{"compound": "extra Mg atom in amorphous SiOₓ with x = 1.5", "system": "charge +2 e, most stable site in each amorphous cell, cell-averaged", "method": "r²SCAN", "remark": "the glass is a bond-switching model", "net spin moment [μB]": 0}
{"compound": "amorphous In-Ga-Zn-O (In:Ga:Zn = 2:1:1)", "system": "Ga atom (bonded to 4 O at 1.80 to 1.95 Å), pristine, quenched model 7", "method": "LAK on r2SCAN geometries", "remark": "such values missed their lab check; a learned potential made the glass", "quadrupole coupling C_Q of ⁷¹Ga [MHz]": -24.2}
{"compound": "Os", "space_group": "P63/mmc", "system": "free-standing 1.08 nm thick (0001) film, 5 atomic layers", "method": "r²SCAN", "remark": "this method missed its lab check on elements' work functions", "work function [eV]": 5.30}
{"compound": "pristine RuAl(110) surface", "system": "etch step ClF3(g) → Cl (on 1 Al and 2 Ru) + F (on 1 Al and 2 Ru) + F (on 1 Ru) + F (on 2 Al) (ClF3 breaking its Cl-F bond), surface unit cell of 1.00 nm²", "method": "RPBE//r2SCAN+rVV10", "remark": "not checked against measurements; its electronic state is in doubt; r2SCAN+rVV10's magnetism here may be an artefact", "reaction energy (from the separated reactants to the product) [eV]": -8.21}
{"compound": "zincblende boron phosphide", "system": "boron-site copper", "method": "r²SCAN", "remark": "the spin is unsure", "unpaired electrons (charge +1)": 1, "unpaired electrons (charge 0)": 0.0, "unpaired electrons (charge -1)": 1, "unpaired electrons (charge -2)": 0.0, "local moment on the Cu atom (charge +1, in its PAW sphere) [μB]": 0.20}
{"compound": "Cl/Si₀.₅Ge₀.₅(100)-(2×1) at a coverage of one Cl on each dimer atom", "system": "etch step (*Ge)(*Si)GeCl2 + HCl(g) → (*Si)GeCl3 + *GeH (HCl breaking the Ge-Ge back bond; once the site has reacted with 1 HCl), at the Ge that starts bonded to Cl at 2.17, Cl at 2.18, Si at 2.41 and Ge at 2.45 Å, whose 2.45 Å bond breaks, 1.22 nm² cell", "method": "HSE06-D3(BJ)//r2SCAN+rVV10", "remark": "includes the strain of a crowded layer; its k-points omit Γ, so the gap may be too wide; one random arrangement of the alloy", "computed gap of the thin slab with its surface states (before the step) [eV]": 1.94, "highest occupied level of the slab (before the step, relative to vacuum) [eV]": -6.61, "lowest unoccupied level of the slab (before the step, relative to vacuum) [eV]": -4.67, "computed gap of the thin slab with its surface states (at the transition state) [eV]": 1.09, "computed gap of the thin slab with its surface states (with the products adsorbed) [eV]": 2.06}
{"compound": "dissociation of adsorbed Al(CH₃)₃I into adsorbed Al(CH₃)₃ and I on Mo(110)", "method": "harmonic transition-state theory on optB88-vdW//rev-vdW-DF2", "remark": "the same calculation in rev-vdW-DF2 missed its lab check on barriers; further bonds break past the saddle", "log10 of the backward rate constant in s⁻¹ (300 °C, per site at unit coverages)": 4.3}
{"compound": "As2Se3", "space_group": "C2/m", "system": "Cu on As's site, on the 4i site with 6 Se neighbours at a mean 2.68 Å", "method": "r2SCAN+rVV10", "remark": "this charge state isn't settled", "distance from the Cu atom to its nearest neighbour, Se (charge 0) [Å]": 2.36, "displacement of the Cu atom from the lattice site (charge 0) [Å]": 0.14}
{"compound": "monoclinic InGaZnO₄", "space_group": "No. 10", "system": "In-site vacancy (V_In), ordered-cation cell, In site, coordination number 6 (O), d_avg = 2.19 Å, M = 1 μB (q = 0), M = 2 μB (q = -1), metastable at q = 0", "method": "DD-r2SCAN", "remark": "may be a broken-symmetry spin state; one charge is never the lowest (negative U); such values missed their lab check", "effective phonon energy (charge 0, along the 0/-1 configuration coordinate) [meV]": 26, "relaxation energy (charge -1, from the geometry of charge 0) [eV]": 1.42, "Huang Rhys factor (charge -1, from the geometry of charge 0)": 41, "effective phonon energy (charge -1, along the 0/-1 configuration coordinate) [meV]": 31, "emission width at 0 K (electron capture at charge 0) [eV]": 0.51}
{"compound": "hydrogen interstitial near the heterointerface of an amorphous HfO₂ film on amorphous Al₂O₃", "system": "site in a-Al₂O₃ at 0.8 Å from interface no. 2, bound to 1 O in the +1 state and to 2 Hf in the -1 state, Fermi energy at the a-HfO₂ valence band edge, vs. H₂ molecules", "method": "HSE", "remark": "one site in one model; the H stays a proton, with its electrons on the stack's own atoms; a charge may be bound only by the small cell; not checked against measurements", "formation energy (charge 0) [eV]": 1.99}
{"compound": "pristine NiAl(110)", "system": "C atom (bonded to 3 H and N; one of 8 alike) of intact adsorbed Sn(NMe2)4, at a coverage of 1.08/nm²", "method": "PBEsol ΔSCF on r2SCAN+rVV10 geometries", "remark": "its lab check passed, but had no case like this; partly dissociated, with a bond stretched by over 18%", "core-level C 1s binding energy (from the Fermi level, calibrated to one measured line) [eV]": 285.15}
{"compound": "gaseous SiEt4", "method": "PBE0-D3(BJ)", "Si-C distance (centre to ligand) [Å]": 1.884, "intrinsic atomic orbital charge on the central Si [e]": 1.14, "Bader charge on the central Si [e]": 2.81}
{"compound": "o-HfO₂ (Pca2₁, polar)", "system": "biaxial strain -3% in the (111) film plane, domain-wall-free switching along the path that swaps polar and spacer layers", "method": "HSE06 on r2SCAN+rVV10 geometries", "remark": "not checked against measurements", "switching barrier [meV per formula unit]": 27.4}
{"compound": "sapphire (Al₂O₃)", "system": "vacancy–C defect pair (V_Al–C_Al), charge 0, spin 1, about C1 symmetry, nucleus: Al with 6 O at 1.81 to 2.05 Å, 4.23 Å from the atom with the most spin", "method": "PBEsol on HSE06 geometries", "remark": "the ground state is unsure", "quadrupole coupling eQVzz/h of ²⁷Al [MHz]": 5.60, "net spin on the atom (in its Voronoi cell) [electrons]": -0.004}
{"compound": "B on the Si site at the (011) twin boundary in MnP-type NiSi", "system": "GB solute coverage = 1.51 atoms nm⁻²", "method": "GGA-PBEsol", "remark": "not checked against measurements", "segregation energy from the same sort of site in bulk NiSi (negative if bound) (most stable site) [eV]": -0.20}
{"compound": "α-cristobalite SiO₂ (101) with silanol number αOH = 4.9 nm⁻² (single silanols)", "system": "adsorbed product of the step O-HfCl3* + MeOH → O-HfCl2(OMe)* + HCl (earlier: HfCl4 binds at O-H and loses Cl as HCl), at a coverage of 0.61/nm²", "method": "r2SCAN on r2SCAN+rVV10 geometries", "remark": "the product may have lower forms", "shift of the vacuum level by the adsorbate (relative to the adsorbate-free surface) [eV]": 0.29}